Formula  Space group  Functional  Result  measured
scandium iodide ScI3  P6_3/mmc  r2SCAN+rVV10  interchain binding energy 94 meV/Å  -
CsPbAsO4  C2  r2SCAN meta-GGA  electronic dielectric constant 2.91; frequency of the lowest-lying optic mode at the zone centre -37 cm⁻¹; highest phonon frequency at Γ with the non-analytical term correction 841 cm⁻¹  -
CdZrO3  R3c  r2SCAN+rVV10  net spin moment 0.00 μB/atom  -
fluorite CdF2  Fm-3m  HSE06 hybrid DFT  computed VBM–CBM gap 5.26 eV  band gap = 8.0 eV (approximate value)
BaMgAsH  P3m1  r2SCAN meta-GGA  max. k_t² 14.4 %; highest effective piezoelectric coefficient d_33 along any direction 27.0 pC/N; highest longitudinal piezoelectric stress constant 1.05 C/m²; maximum effective transverse piezoelectric coefficient e31,f 0.89 C/m²; maximum longitudinal piezoelectric voltage coefficient 157.3 mV m/N; largest ratio of the squared effective piezoelectric coefficient e31,f to the absolute permittivity 6.6 GPa  -
intermetallic YRhSn2  Cmcm  r2SCAN meta-GGA  net spin moment 0.00 μB/atom  -
YAgAl2  R-3m  r2SCAN meta-GGA  average volume per atom 19.5 Å³ per atom  -
Ca2TiS4  Pnma  r2SCAN+rVV10  computed smallest direct gap 2.65 eV  -